NiSi3As (space group P-3m1) by r2SCAN meta-GGA => signed distance to the hull of all other phases (positive above) 30 meV/atom, N(EF) 0.12 per eV per atom
AcBi2O4I (space group P4/mmm) by r2SCAN+D4 => signed distance to the hull of all other phases (positive above) -53 meV/atom